DFT results

When Ag2ZnSnS4 (I-4) is measured, the density is 4.822 g/cm³ (pirquitasite, calculated from X-ray cell, X-ray diffraction).
Task: estimate the r2SCAN result for kesterite silver zinc tin sulfide.
Answer: density 4.77 g/cm^3, energy relative to competing phases -12 meV per atom and atomization energy per atom 3.28 eV atom⁻¹

Measurements on CsGaHP3O10 (orthorhombic) find a density of 3.302 g/cm³ (calculated from X-ray cell).
Task: estimate the r2SCAN result for CsGaHP3O10 (C2).
Answer: density 3.30 g/cm^3, energy relative to competing phases -7 meV per atom and atomization energy per atom 5.05 eV atom⁻¹

Task: estimate the r2SCAN result for Li6Ge2O7 (P-1).
Answer: density 3.79 g/cm^3, energy relative to competing phases 65 meV per atom and atomization energy per atom 4.55 eV atom⁻¹

Q: What does r2SCAN give for BaPdGe (P2_13)?
A: The density is 6.66 g/cm^3, the energy relative to competing phases is -106 meV per atom and the DOS at EF is 0.22 per eV per atom.

Task: estimate the r2SCAN+U result for Co2Mn3F10 (C2/m).
Answer: density 4.25 g/cm^3 and energy relative to competing phases 36 meV per atom

Q: What does PBE give for LiNbO3-type LiReO3?
A: The density is 7.80 g/cm^3, the energy relative to competing phases is 100 meV per atom, the atomization energy per atom is 5.48 eV atom⁻¹ and the DOS at EF is 0.50 per eV per atom.

Task: estimate the r2SCAN result for YbHfTa2Ge2 (P4mm).
Answer: density 12.18 g/cm^3, atomization energy per atom 5.87 eV atom⁻¹ and DOS at EF 1.093 per eV per atom

Q: What does r2SCAN give for potassium scandium tungstate (C2/m)?
A: The density is 6.52 g/cm^3, the energy relative to competing phases is 60 meV per atom and the atomization energy per atom is 6.27 eV atom⁻¹.

Task: estimate the r2SCAN+rVV10 result for ordered Na0.5Li0.5BeN (Aea2).
Answer: density 1.97 g/cm^3, energy relative to competing phases 29 meV per atom and atomization energy per atom 4.22 eV atom⁻¹

Q: What does r2SCAN+rVV10 give for MgB2Se4 (I-4)?
A: The density is 4.42 g/cm^3, the energy relative to competing phases is 59 meV per atom and the atomization energy per atom is 4.11 eV atom⁻¹.

In the lab, Li2SiF6 (hexagonal, P321) shows a density of 2.8 g/cm³.
Q: What does r2SCAN give for Li2SiF6 (P-31m)?
A: The density is 3.20 g/cm^3, the energy relative to competing phases is 29 meV per atom and the atomization energy per atom is 4.81 eV atom⁻¹.

Q: What does r2SCAN give for Na3In(PO4)2 (C2/m)?
A: The density is 3.74 g/cm^3, the energy relative to competing phases is -14 meV per atom and the atomization energy per atom is 4.89 eV atom⁻¹.

Task: estimate the r2SCAN result for cubic double perovskite barium yttrium tantalate.
Answer: density 7.03 g/cm^3, energy relative to competing phases -84 meV per atom and atomization energy per atom 6.80 eV atom⁻¹

Task: estimate the r2SCAN result for LaMnRuO6 (P312).
Answer: density 5.63 g/cm^3, energy relative to competing phases -45 meV per atom and atomization energy per atom 5.61 eV atom⁻¹

Q: What does r2SCAN+D4 give for GaAsO3 (R3m)?
A: The density is 5.20 g/cm^3 and the energy relative to competing phases is 84 meV per atom.

Task: estimate the PBE result for Na2ZnGe (Cmcm).
Answer: density 3.22 g/cm^3, energy relative to competing phases -40 meV per atom, atomization energy per atom 1.90 eV atom⁻¹ and DOS at EF 0.08 per eV per atom

Q: What does r2SCAN give for YbPdZn (Pnma)?
A: The density is 9.92 g/cm^3, the energy relative to competing phases is -34 meV per atom, the atomization energy per atom is 3.27 eV atom⁻¹ and the DOS at EF is 0.66 per eV per atom.

Q: What does r2SCAN+rVV10 give for CNCl3 (Pnma)?
A: The density is 1.87 g/cm^3, the energy relative to competing phases is 272 meV per atom and the atomization energy per atom is 3.27 eV atom⁻¹.

Q: What does r2SCAN give for Li7MgMoO6F3 (P312)?
A: The density is 3.43 g/cm^3, the energy relative to competing phases is 18 meV per atom and the atomization energy per atom is 4.75 eV atom⁻¹.

Task: estimate the PBE result for Sc2TiPt5 (P4/mmm).
Answer: density 14.09 g/cm^3, energy relative to competing phases 124 meV per atom, atomization energy per atom 6.11 eV atom⁻¹ and DOS at EF 0.43 per eV per atom

Q: What does PBE give for CePtSb (P63mc)?
A: The density is 10.32 g/cm^3, the energy relative to competing phases is 26 meV per atom, the atomization energy per atom is 5.25 eV atom⁻¹ and the DOS at EF is 1.79 per eV per atom.

Q: What does r2SCAN+rVV10 give for Be(NH2)Br (P2221)?
A: The density is 2.80 g/cm^3, the energy relative to competing phases is 1 meV per atom and the atomization energy per atom is 3.85 eV atom⁻¹.

Task: estimate the r2SCAN result for LiCuF2 (R-3m).
Answer: density 4.35 g/cm^3, energy relative to competing phases 51 meV per atom and atomization energy per atom 4.03 eV atom⁻¹

Q: What does PBE give for Lu3GaO6 (Cmc21)?
A: The density is 8.90 g/cm^3, the energy relative to competing phases is 17 meV per atom and the atomization energy per atom is 6.48 eV atom⁻¹.

Q: What does r2SCAN+U give for barium nickel tungstate (Fm-3m)?
A: The density is 7.70 g/cm^3 and the energy relative to competing phases is -30 meV per atom.

Experiment gives La0.5Sr0.5MnO3 (alloy, rhombohedral perovskite, R-3c) a density of 6.24 g/cm³ (powder XRD Rietveld).
Q: What does r2SCAN give for half-doped LSMO (Fm-3m)?
A: The density is 6.30 g/cm^3, the energy relative to competing phases is 5 meV per atom, the atomization energy per atom is 5.76 eV atom⁻¹ and the DOS at EF is 0.10 per eV per atom.

Task: estimate the r2SCAN+rVV10 result for KNaSeS (P63mc).
Answer: density 2.58 g/cm^3, energy relative to competing phases 41 meV per atom and atomization energy per atom 3.00 eV atom⁻¹

Q: What does r2SCAN give for KHgCd (Ima2)?
A: The density is 6.26 g/cm^3, the atomization energy per atom is 0.99 eV atom⁻¹ and the DOS at EF is 0.57 per eV per atom.

Q: What does r2SCAN give for La3SiBi2 (Cmcm)?
A: The density is 7.05 g/cm^3, the atomization energy per atom is 4.54 eV atom⁻¹ and the DOS at EF is 0.40 per eV per atom.

Experimentally, BN (F-43m) has a density of 3.49 g/cm³ (cubic (c-BN)) and a cohesive energy of 6.7 eV per atom (zincblende).
Q: What does PBE give for c-boron nitride?
A: The density is 3.46 g/cm^3 and the atomization energy per atom is 6.94 eV atom⁻¹.

Q: What does r2SCAN+rVV10 give for RbMo3Te3 (P6_3/m)?
A: The density is 6.50 g/cm^3, the energy relative to competing phases is -75 meV per atom and the atomization energy per atom is 4.35 eV atom⁻¹.

As measured, HfAl (Cmcm) has a density of 9.07 g/cm³ (Bf type, powder, X-ray density from cell).
Task: estimate the r2SCAN result for CrB-type HfAl.
Answer: density 9.09 g/cm^3, energy relative to competing phases 12 meV per atom, atomization energy per atom 5.43 eV atom⁻¹ and DOS at EF 0.51 per eV per atom